Calculated properties

C12H8N2O4S (C2/c) | r²SCAN+rVV10 | 2p-projected electron count per C site in the occupied bands: 2.8 | occupied C 2p band centre relative to the VBM: -5.09 eV | 1s-projected electron count per H site in the occupied bands: 0.7 | occupied H 1s band centre relative to the VBM: -6.15 eV | 2p-projected electron count per O site in the occupied bands: 4.4 | occupied O 2p band centre relative to the VBM: -3.84 eV
CoAuO2 (R-3m) | r²SCAN+U | pressure coefficient of the band gap dE_g/dP: -2.4 meV/GPa | calculated change in band gap per unit volumetric strain: 0.50 eV | calculated rate of change of the minimum vertical gap with the natural logarithm of volume: -0.92 eV | bulk modulus: 209 GPa
BaPdSn6 (P4/mmm) | DFT (r2SCAN) | product of resistivity and electron mean free path along the least favourable axis: 19.4 ×10⁻¹⁶ Ω m²
NaCuNi2F8 (Cmmm) | r²SCAN+U | minimum copper–fluorine bond distance d_min: 1.89 Å | minimum nickel–fluorine bond distance d_min: 1.97 Å | minimum sodium–fluorine bond distance d_min: 2.13 Å
ordered BaMg2Sn1.5Ge0.5 (P-4m2) | DFT (r2SCAN) | spectral reflectance R(λ) at 450 nm: 54 % | spectral reflectance R(λ) at 550 nm: 47 % | spectral reflectance R(λ) at 633 nm: 38 % | spectral reflectance R(λ) at 650 nm: 38 %
Ac2MnSnO6 (C2/m) | r²SCAN+U | size of the spin moment per manganese atom with spin-orbit interaction included: 4.20 μ_B
PdAgAu (C2/m) | DFT (r2SCAN) | unscreened free-carrier plasma energy ħω_p: 6.23 eV | minimum principal-axis bare plasma energy ħω_p,min: 5.50 eV | −ε′/ε″ (633 nm): 0.41 | solar absorptance of an opaque sample: 35 % | visible light transmission (VLT) through a 10 nm film: 28 % | spectral extent of optical hyperbolicity: 0.00 eV
C13H12N4O2 (P-1) | r²SCAN+rVV10 | atomic volume: 9.3 Å3/atom
ZnNiCoF6 (P-31c) | r²SCAN+U | Curie temperature TC: 40 K | TMF: 57 K | paramagnetic Curie temperature θp: -56 K | magnon bandwidth W: 15 meV | spin-wave exchange stiffness D: 123 meV Å² | exchange constant A: 0.49 pJ/m
Ti2Ni9Ga (P4/mmm) | DFT (r2SCAN) | net spin moment: 0.05 Bohr magnetons per atom
Ni2RhCu5 (Pbam) | DFT (r2SCAN) | imaginary part of the dielectric constant due to interband transitions at 3 eV: 12 | imaginary part of the dielectric constant due to interband transitions at 5 eV: 4.8
Zn2Ga2Bi (I4/mmm) | DFT (r2SCAN) | spectral reflectance R(λ) at 450 nm: 85 % | spectral reflectance R(λ) at 550 nm: 85 % | spectral reflectance R(λ) at 633 nm: 84 % | spectral reflectance R(λ) at 650 nm: 84 %